Task: estimate the r²SCAN+rVV10 result for Si:H glass (50 at.% H, density 1.691 g/cm³) (remark: a learned potential made the glass).
Answer: Young's modulus 38.798 GPa, mean coordination 3.985, mean bond length 2.341 Å, formation energy 0.143 eV/atom and pressure 0.920 GPa

Q: What does r²SCAN+rVV10 give for Si0.609C0.391:H glass (8 at.% H, density 2.192 g/cm³) (remark: a learned potential made the glass)?
A: The Young's modulus is 131.222 GPa, the mean bond length is 2.008 Å, the formation energy is 0.253 eV/atom and the pressure is -5.161 GPa.

Q: What does r²SCAN+rVV10 give for Si0.742N0.258:H glass (7 at.% H, density 2.191 g/cm³) (remark: a learned potential made the glass)?
A: The Young's modulus is 111.458 GPa, the mean coordination is 3.675, the mean bond length is 2.130 Å, the formation energy is -0.221 eV/atom and the pressure is -4.003 GPa.

Q: What does r²SCAN+rVV10 give for amorphous B75N18H7 at 2.469 g/cm³ (remark: a learned potential made the glass)?
A: The Young's modulus is 369.441 GPa, the mean coordination is 4.969, the mean bond length is 1.703 Å, the formation energy is -0.175 eV/atom and the pressure is 2.971 GPa.